r2SCAN+SOC run on Nb8AgPd3 in C2/m finished: average DOS within approximately ±0.4 eV of the Fermi level = 0.689 states/eV per atom, energy relative to the composition-weighted average of Nb2Pd and Nb2Ag in their Fmmm forms = -0.630 meV per atom
r2SCAN+rVV10 run on Hf2ZrTi3N6 in C2/m, at 6 GPa finished: average DOS within approximately ±0.4 eV of the Fermi level = 0.370 states/eV per atom
AM05 run on CrPdFe4 in F-43m finished: average DOS within approximately ±0.4 eV of the Fermi level = 1.812 states/eV per atom, spin polarization near EF = 12.76 %, maximum site-projected spin moment = 2.126 Bohr magnetons
HISS run on ZnCa in No. 123, on the lattice of EuZn finished: average DOS within approximately ±0.4 eV of the Fermi level = 0.580 states/eV per atom, ω_max(Γ) of the simulation cell = 155.4 cm-1
HSE06 hybrid DFT run on MoNbSi4C6 in No. 25 finished: average DOS within approximately ±0.4 eV of the Fermi level = 0.200 states/eV per atom
BLYP run on Pd2V3 in No. 139 finished: average DOS within approximately ±0.4 eV of the Fermi level = 0.915 states/eV per atom
AM05 run on Ti3RuCd2 in P4/mmm finished: average DOS within approximately ±0.4 eV of the Fermi level = 0.992 states/eV per atom, maximum site-projected spin moment = 0.000 Bohr magnetons
r2SCAN meta-GGA run on Cu3SbTeS3 in No. 160 finished: average DOS within approximately ±0.4 eV of the Fermi level = 0.402 states/eV per atom, ω_max(Γ) of the simulation cell = 277.8 cm-1, energy relative to the composition-weighted average of Cu3SbS4 and Cu3SbTe4 in their P-43m forms = 37.88 meV per atom
OFR2 run on Zr8AgAuIn2 in C2/m finished: average DOS within approximately ±0.4 eV of the Fermi level = 0.915 states/eV per atom
r2SCAN meta-GGA run on PtRu in No. 123 finished: average DOS within approximately ±0.4 eV of the Fermi level = 1.298 states/eV per atom, modulus of rigidity (Hill average) = 161.5 GPa, VRH Young's modulus = 412.3 GPa, ω_max(Γ) of the simulation cell = 206.0 cm-1, νH = 0.277, longitudinal wave speed cL in a polycrystal = 5.532 km/s
DFT-LDA run on NbTaHfC2 in No. 5 finished: average DOS within approximately ±0.4 eV of the Fermi level = 0.325 states/eV per atom
DFT (PBEsol) run on In2IrSr in No. 63 finished: average DOS within approximately ±0.4 eV of the Fermi level = 0.498 states/eV per atom